Computed values

[GGA-PBEsol] orthorhombic PtReS2Te2 in Imm2, +1% biaxial strain in the (100) plane: maximum first-shell bond length around rhenium = 2.780 Å, ε_⊥ (normal to the (100) plane) = -0.390 %
[PBE+D3(BJ)] monoclinic Re2W2S4TeSe3 in Pm, at 1 GPa: maximum first-shell bond length around rhenium = 2.946 Å, volume change = -1.829 %